Formula; Case; Functional; Remark; Core-level Hf 4f7/2 binding energy (from the vacuum level of the adsorbate-free surface, calibrated to one measured line) [eV]
bare, unpassivated (001) surface of the monoclinic polymorph of HfO2; "surface Hf atom (bonded to 5 O, and to F of the adsorbate; 0.8 Å below the adsorbate-free surface's top heavy atom) beside intact adsorbed XeF2, θ = 0.95 nm⁻²"; HSE06 ΔSCF on r2SCAN+rVV10 geometries; "its lab check passed, but had no case like this; the surface is metastable, as it has a lower form; its calibration, in a metal, may not carry over; at best metastable, as a reacted form is lower; less sure for a transition metal in a compound"; 22.28